First-principles data

When a surface Ta atom (bonded to 5 N, and to C of the adsorbate; 0.6 Å below the adsorbate-free surface's top heavy atom; one of 2 alike) beside reacted CF (split into C (on N and Ta) and F (on Ta)) on clean cubic TaN(100) in a distorted geometry (coverage 0.65 per nm²) is calculated with RPBE ΔSCF on r²SCAN+rVV10 geometries (remark: its lab check passed, but had no case like this; the thin slab distorts; the surface is metastable, as it has a lower form; the slab is probably too thin, so it may be 0.4 eV off; its calibration, in a metal, may not carry over; other products may be lower), the BE(Ta 4f7/2) relative to the Fermi edge with single-line experimental calibration is 23.84 eV. When a Ta atom (in C10H31N5Ta; bonded to 5 N, and to O of the surface) of reacted Ta(NMe2)5 (turned into C10H31N5Ta (with H from the slab, on O)) on OH-terminated anatase TiO2(001) (4.7 terminal OH nm⁻²) (coverage 0.78 per nm²) is calculated with r²SCAN ΔSCF on r²SCAN+rVV10 geometries (remark: its lab check passed, but had no case like this; the real surface's full reconstruction is left out; its calibration, in a metal, may not carry over; other products may be lower; less sure for a transition metal in a compound), the Ta 4f7/2 binding energy (referenced to the vacuum level of the adsorbate-free surface, calibrated to one measured line) is 29.84 eV. We ran r²SCAN ΔSCF on r²SCAN+rVV10 geometries on a surface Ta atom (bonded to H and 10 Ta, and to Ge of the adsorbate; 0.1 Å above the adsorbate-free surface's top heavy atom; one of 2 alike) beside reacted GeH4 (split into GeH (on Ta) and 3 × H (on Ta)) on adsorbate-free Ta (110) facet (coverage 0.81 per nm²) (remark: its lab check passed, but had no case like this; other products may be lower) and found that its BE(Ta 4f7/2) relative to the Fermi edge with single-line experimental calibration is 21.93 eV, its tantalum 4f7/2 core-electron binding energy shift (ΔCEBE) from the same level in the substrate is 0.36 eV, its Ta 4f7/2 core-level shift excluding final-state screening, relative to the same line of the substrate is 0.38 eV and its Ta 4f7/2 core-level shift from the substrate line (final-state part only) is -0.02 eV. We ran HSE06 ΔSCF on r²SCAN+rVV10 geometries on a Ta atom (bonded to 5 I, and to O of the surface) of intact adsorbed TaI5 on α-cristobalite SiO2(101) slab with single (Q3) silanols at a coverage of 4.9 nm⁻² (coverage 0.61 per nm²) (remark: its lab check passed, but had no case like this; its calibration, in a metal, may not carry over; less sure for a transition metal in a compound) and found that its Ta 4f7/2 binding energy (referenced to the vacuum level of the adsorbate-free surface, calibrated to one measured line) is 32.04 eV.